DFT results

- AlZr (space group P4/nmm), at the lattice parameters of MgZr: HSE calculated bandgap energy 0.00 eV; vs experiment: unstrained AlZr (Cmcm): band gap 0 eV (metallic, no gap)